Calculated properties

Co substituting for Ni at the coincidence interface of NiAl(110) with Ta-terminated WC-type TaN(0001) (one solute atom per 1.51 nm², matched at 13:20 surface cells, rotated by 16.1°, TaN strained by 1.5% and -0.6%) was studied in DFT (r2SCAN) (remark: not checked against measurements; an idealized interface, with no sites tried inside the TaN; the host has moments that may be an artifact; its electronic state is unsure; the conductor would break within itself first), where its segregation energy at the TaN fracture surface relative to substitutional solute in bulk NiAl (negative if favourable) equals 0.76 eV.

Ru substituting for Al at the coincidence interface of NiAl(110) with Ru(0001) (areal solute density 1/0.93 nm⁻², commensurate 8:15 surface cells, θ = 30°, ε(Ru) = -0.2%, -2.2%) was studied in DFT (r2SCAN) (remark: not checked against measurements; an idealized interface, with no sites tried inside the Ru; the conductor would break within itself first), where its fracture-surface segregation energy of a substitutional solute relative to bulk NiAl, solute on the NiAl side (negative if bound) equals -0.09 eV.

Ti replacing Ni at the coincidence-site interface joining the (110) face of NiAl to a graphene bilayer (interfacial area of 1.04 nm² per solute, 9:20 surface-cell matching, rotated 30°, strains of 0.8% and -1.2% applied to the graphene) was studied in r2SCAN+rVV10 (remark: not checked against measurements; an idealized interface, with no sites tried inside the graphene), where its free-surface segregation energy from a substitutional site in bulk NiAl (negative if bound) (solute on the graphene fracture surface) equals 2.53 eV.